formula & case & functional & remark & r(Ru···O) of the scissile bond in the transition structure [angstrom] & O···H distance in the TS geometry (bond making) [angstrom] & transition-state imaginary-mode wavenumber with immobile slab atoms, sign dropped [1/cm] & net atomic Bader charges summed over the adsorbate in the transition state [e] & ZPE difference between transition state and initial state [eV] \\
\hline
reaction Ru(acac)3* + H* → Ru(acac)2* + Hacac* on Ru(0001) precovered with 7.5 H per nm² & 1.59 nm² cell, Hacac: acetylacetone (enol), acac: acetylacetonate & rev-vdW-DF2 & the barrier may be too low, as DFT didn't follow the whole path; DFT didn't follow the whole path & 2.13 & 1.36 & 1360 & -1.24 & -0.08 \\